Computed values

orthorhombic Ga4BaO7 (Pmn21), Ga self-interstitial (Ga(i)), growth conditions giving the lowest defect formation energy by r2SCAN with HSE06 band edges (remark: further charges may be stable) => defect formation energy of the +3 charge state for E_F at the valence band edge -6.73 eV, defect formation energy of the +2 charge state for E_F at the valence band edge -4.45 eV, defect formation energy of the +1 charge state for E_F at the valence band edge -1.60 eV, defect formation energy of the 0 charge state for E_F at the valence band edge 2.94 eV
tetragonal ordered Mg0.5Hg0.5SiP2 (I-4), Mg on the Hg site (MgHg), growth conditions giving the lowest defect formation energy by r2SCAN with HSE06 band edges => defect formation energy of the 0 charge state for E_F at the valence band edge -0.05 eV